Computed values

| compound | space group | case | method | remark | result |
|---|---|---|---|---|---|
| 4H-SiC | P6₃mc | antisite silicon on the carbon sublattice, most stable geometry for each charge state | r²SCAN | not checked against measurements | (1+/0) donor level above the valence band 0.15 eV; pressure coefficient of ε(+1/0) − EV 5 meV/GPa; rate of change with pressure of EC − ET for the (+1/0) level -3 meV/GPa |
| free pair of neutral sodium and iron atoms | - | lowest unrestricted SCF solution located | scalar-relativistic r²SCAN | - | total spin squared ⟨S²⟩ at an interatomic distance of 1 Å 0.80; total spin squared ⟨S²⟩ at an interatomic distance of 1.1 Å 0.78; total spin squared ⟨S²⟩ at an interatomic distance of 1.2 Å 0.77; total spin squared ⟨S²⟩ at an interatomic distance of 1.3 Å 0.79; total spin squared ⟨S²⟩ at an interatomic distance of 1.4 Å 3.87; total spin squared ⟨S²⟩ at an interatomic distance of 1.5 Å 3.89 |
| GaN | P6₃mc | N-site vacancy at the screw-type threading dislocation with Burgers vector c, b = [0001], line direction [0001], lowest-energy core found, one defect every 10.4 Å along the line | HSE06 on r²SCAN geometries | the same calculation in r2SCAN missed its lab check in Si | dislocation binding energy of the defect with charge +1, positive if attractive 2.91 eV |
| Ru | P6₃/mmc | unsupported (101̄0) film with a thickness of 1.17 nm, made, slab of 10 atomic layers cleaved to leave Ru 0.78 Å above the underlying plane on each face | RPBE on rescaled r²SCAN geometries | not checked against measurements | per-atom excess energy E_exc vs. bulk (0 K) 0.401 eV atom⁻¹; effective surface energy γ_eff at 0 K (excess energy per nominal area) 2.73 J/m^2 |